DFT-r2SCAN predicts that a (100) slab of Ir3CdO8 (space group Cmmm, no. 65) has a workfunction of 6.25 eV.

DFT-r2SCAN predicts that a (102) slab of MoTi3 (space group Immm, no. 71) has a workfunction of 3.38 eV.

DFT-PBEsol gives a (12-38) slab of Re2TaTi (space group R-3m, no. 166) a workfunction of 4.17 eV.

DFT-r2SCAN predicts that a (110) slab of PtLaSi2 (space group Cmcm, no. 63) has a workfunction of 2.93 eV.